Computed values

titanium tantalum gallium carbide Ti3TaGa2C2 [P3m1] by OFR2 => volume 13.6 Å³/atom